DFT results

According to r²SCAN+rVV10, the band of the Si-N stretch of NH2 bonded to Si (3 modes per cell) at the reacting site before the step N-H* + Hf(NEtMe)4 → N-Hf(NEtMe)3* + HNEtMe on NH2-terminated α-cristobalite SiO2(101) (4.9 NH2/nm²) (supercell cross-section 1.6 nm²) (remark: such values missed their lab check in r2SCAN+rVV10; one of several forms of this termination) has a min. harmonic freq. in the band of 873 cm-1, a ν̃_harm of the band's highest-wavenumber component of 897 cm-1, a ν̃_harm (E ⊥ surface) of 897 cm-1 and a harmonic wavenumber for an electric field parallel to the surface of 873 cm-1.